DFT results

According to HSE06 hybrid DFT, Ca4BiS2I (No. 139) has a theoretical minimum direct band gap of 1.892 eV and a directional harmonic mean hole mass ⟨1/mh*⟩⁻¹ of 0.420 m_e.